At the MS-PBEl level, Bi_Mg in güggenite (MgCu2O3) (substitution level 1/8) shows a density of states within about 0.4 eV of the Fermi level of 0.362 states/eV per atom. According to r²SCAN+D3(BJ)-ATM, Ag10In3SnSb2 (space group Pm) has a density of states within about 0.4 eV of the Fermi level of 0.300 states/eV per atom. At the LAK level, TiTaC2 (space group P4mm, tetragonal) shows a density of states within about 0.4 eV of the Fermi level of 0.259 states/eV per atom. At the GGA-PBEsol level, TaPd6Al (space group P4/mmm, tetragonal) shows a density of states within about 0.4 eV of the Fermi level of 0.207 states/eV per atom.